## Cd₂TeSe [P4̄m2, #115]
r2SCAN+rVV10 results
remark: doubtful: it includes the strain energy of another functional's geometry
CdTe–CdSe mixing energy (F4̄3m endmembers as reference): 14.45 meV/atom

## Cd₄TeSe₃ [P4̄3m, #215]
PBE+D3(BJ) results
remark: doubtful: it includes the strain energy of another functional's geometry
CdTe–CdSe mixing energy (F4̄3m endmembers as reference): 9.743 meV/atom

## Cd4Te3Se [P-43m]
PBEsol0 results
remark: doubtful: it includes the strain energy of another functional's geometry
CdTe–CdSe mixing energy (F4̄3m endmembers as reference): 11.04 meV/atom